Simulation summary

BEEF-vdW predicts that Re substituting for Mn (Re(Mn)) in MnFeCo2Ni4 (C2/m) (site fraction 1/4) has a density of states within about 0.4 eV of the Fermi level of 0.979 states/eV per atom, a spin polarisation near the Fermi level of -21.08 %, a net spin moment of the cell of 38.84 μB and a largest spin moment on one atom of 3.071 μB.
rVV10 gives a nanosheet of GaCl (gallium(I) chloride) (C2/m) (4L) a computed band gap of 0.16 eV.
r2SCAN meta-GGA gives Sn3As2S6(10-11) surface (P-3) (8.8 Å thick film) an ionization potential of 4.91 eV.
HSE06 hybrid DFT gives neutral Ti on the Ta site (Ti(Ta)) in TiTaCo2Al4 (P4mm) (pure-element reservoirs, 32-atom supercell) (remark: doubtful: it includes the strain energy of another functional's geometry) a formation energy of -0.45 eV.
GAM predicts that Ni8Sb(110) surface (I4/mmm) (10.6 Å thick film) (remark: doubtful) has a work function of 4.59 eV.
PET-MAD-S 1.6 (machine-learned potential) predicts that Ag substituting for Pd in Rh7Pd (Fm-3m) (1 in 4) has a substitution energy of 0.59 eV.
r2SCAN meta-GGA gives SrLa3Pd4As4 (C2/m) a transverse speed of sound in a polycrystal of 2.252 km/s and an elastic Debye temperature of 265.1 K.
DFT (PBEsol) predicts that Ag substituting for Mg (Ag(Mg)) in wurtzite-derived Mg2PN3 (site fraction 1/16) (remark: doubtful: the moment doesn't fit the electron count, so bands are partly filled on this k-mesh) has a net spin moment of the cell of 0.775 μB and a largest spin moment on one atom of 0.181 μB.